crystal & space group & method & remark & total magnetic moment per atom [μB/atom] \\
\hline
Pt2CsS3 & R-3m & DFT (r2SCAN) & - & 0.00 \\
Ge2Te3 & P-1 & DFT (r2SCAN) & - & 0.00 \\
cuprous azide & I41/amd & HSE06+D3 & - & 0.00 \\
TaAgK2Te4 & Fddd & r2SCAN+rVV10 & - & 0.00 \\
Sn2Sc2Ca2O & I4/mmm & DFT (r2SCAN) & - & 0.00 \\
AgMg2InS4 & Cm & hybrid DFT (HSE06) & - & 0.00 \\
Al2GeSe & I-42d & DFT (r2SCAN) & - & 0.00 \\
CrPtSbO6 & P21 & r2SCAN+U & - & 0.00 \\
rhombohedral CuLaO3 & - & r2SCAN+rVV10 & - & 0.00 \\
GaIn2Ag3Se6 & C2 & hybrid DFT (HSE06) & - & 0.00 \\
Nb3Ta5 & P4/mmm & DFT (r2SCAN) & - & 0.00 \\
Y2Cu2Se & R-3m & hybrid DFT (HSE06) & - & 0.00 \\
NiCu2SiO5 & C2/c & r2SCAN+U & the magnetic order is undecided & 0.00 \\
PtLaI & P-3m1 & DFT (r2SCAN) & - & 0.00 \\
Sr3Zn2P4 & C2/m & DFT (r2SCAN) & - & 0.00 \\
Mn2CaO4 & Pbcm & r2SCAN+U & - & 0.00 \\
Ca3MgTe4 & Cmmm & HSEsol & - & 0.00 \\
TiScO & P-3m1 & DFT (r2SCAN) & - & 0.00 \\
La5B2N6 & C2/m & DFT (r2SCAN) & - & 0.00 \\
GaSc3N & Pm-3m & DFT (r2SCAN) & - & 0.00 \\
Sn2Hg2Ba & P4/nmm & DFT (r2SCAN) & - & 0.00 \\
Mg2GeSiN4 & Pc & DFT (r2SCAN) & - & 0.00 \\
GaTi4C3 MAX phase & - & DFT (r2SCAN) & - & 0.00 \\
Sn3Mn & P-1 & DFT (r2SCAN) & the magnetic order is undecided & 0.00 \\